Computed values

SrCu3O4 (P4/mmm, No. 123), V_Cu^{×} center (site 1 of 2), cell size N_atoms = 32 / PBEsol+DMFT / largest lasting moment of a d shell in the paramagnet 0.777 μB / largest instantaneous moment of a d shell 0.924 μB
Mn2NiAl3(110) (P4/mmm, No. 123), 3.9 Å slab / PBEsol+DMFT / largest lasting moment of a d shell in the paramagnet 3.523 μB / largest instantaneous moment of a d shell 3.656 μB
SrVZnF6 (P312, No. 149) / PBEsol+DMFT / largest lasting moment of a d shell in the paramagnet 2.993 μB / largest instantaneous moment of a d shell 3.019 μB
Fe3Al2Si (P-3m1, No. 164) / PBEsol+DMFT / largest lasting moment of a d shell in the paramagnet 0.325 μB / largest instantaneous moment of a d shell 1.639 μB
tetrataenite (NiFe) / PBEsol+DMFT / largest lasting moment of a d shell in the paramagnet 2.092 μB / largest instantaneous moment of a d shell 2.507 μB
BaMn2Ge2(100) (I4/mmm, No. 139), 6.0 Å slab / PBEsol+DMFT / largest lasting moment of a d shell in the paramagnet 2.863 μB / largest instantaneous moment of a d shell 3.173 μB
Fe8Pt (I4/mmm, No. 139) / PBEsol+DMFT / largest lasting moment of a d shell in the paramagnet 2.159 μB / largest instantaneous moment of a d shell 2.543 μB
W3VS6Se2 (Imm2, No. 44), P_S center (next to 3 W), 1 of 12 replaced / PBEsol+DMFT / largest lasting moment of a d shell in the paramagnet 0.315 μB / largest instantaneous moment of a d shell 1.809 μB
LiCrSe2, (11-20) film, about 7 Å thick ({110} on the underlying cubic axes), with K for the outermost Li / PBEsol+DMFT / largest lasting moment of a d shell in the paramagnet 3.134 μB / largest instantaneous moment of a d shell 3.363 μB
Ti6PdIn (Pm-3) / PBEsol+DMFT / largest lasting moment of a d shell in the paramagnet 0.242 μB / largest instantaneous moment of a d shell 1.677 μB
ZrPdTe4 (P-3m1, No. 164), Mo_Zr center, 1 of 4 replaced / PBEsol+DMFT / largest lasting moment of a d shell in the paramagnet 2.202 μB / largest instantaneous moment of a d shell 2.668 μB
Y2FeIrGa4(010) (Amm2, No. 38), 8.4 Å slab / PBEsol+DMFT (remark: not the ground state) / largest lasting moment of a d shell in the paramagnet 2.424 μB / largest instantaneous moment of a d shell 2.641 μB
MnAu12Ag3 (P4/mmm, No. 123) / PBEsol+DMFT (remark: doubtful: differences from other cells or methods may come from unequal k-meshes, smearings or other settings) / largest lasting moment of a d shell in the paramagnet 3.895 μB / largest instantaneous moment of a d shell 3.965 μB
MnAl (Pm-3m, No. 221) / PBEsol+DMFT / largest lasting moment of a d shell in the paramagnet 1.958 μB / largest instantaneous moment of a d shell 2.566 μB
MoBr4 (C2/m), neutral Br vacancy (site 1 of 3), 30-atom cell / PBEsol+DMFT / largest lasting moment of a d shell in the paramagnet 2.447 μB / largest instantaneous moment of a d shell 2.775 μB
Ni2Ge (P63/mmc, No. 194), Mn_Ge center, dopant: Mn, 25% / PBEsol+DMFT / largest lasting moment of a d shell in the paramagnet 3.519 μB / largest instantaneous moment of a d shell 3.683 μB
PtSnV2Se8 (C2/m), sheet, 1 layer / PBEsol+DMFT / largest lasting moment of a d shell in the paramagnet 1.147 μB / largest instantaneous moment of a d shell 2.043 μB / mass enhancement of the quasiparticles 2.082
MoInO4(010) (Cmmm, No. 65), 13.6 Å slab / PBEsol+DMFT / largest lasting moment of a d shell in the paramagnet 0.928 μB / largest instantaneous moment of a d shell 1.671 μB
RuCo2Ni3Al6 (I4mm, No. 107) / PBEsol+DMFT / largest lasting moment of a d shell in the paramagnet 0.330 μB / largest instantaneous moment of a d shell 1.350 μB
Ti4CSb2 (I4/mmm, No. 139) / PBEsol+DMFT / largest lasting moment of a d shell in the paramagnet 0.332 μB / largest instantaneous moment of a d shell 1.683 μB / mass enhancement of the quasiparticles 1.295
Mg2MnCdS2Te2 (Cm, No. 8) / PBEsol+DMFT / largest lasting moment of a d shell in the paramagnet 4.830 μB / largest instantaneous moment of a d shell 4.848 μB
Mn2Ga2Ge(10-10) (P-3m1, No. 164), 3.5 Å slab / PBEsol+DMFT / largest lasting moment of a d shell in the paramagnet 3.226 μB / largest instantaneous moment of a d shell 3.428 μB
TaZn3 (P63/mmc, No. 194), Mn_Ta center (site 2 of 2), 1 of 12 replaced / PBEsol+DMFT / largest lasting moment of a d shell in the paramagnet 1.872 μB / largest instantaneous moment of a d shell 2.616 μB
FeP4, slab model of the (110) surface, thickness ≈ 9 Å, As substituted for the outermost P / PBEsol+DMFT / largest lasting moment of a d shell in the paramagnet 0.020 μB / largest instantaneous moment of a d shell 1.564 μB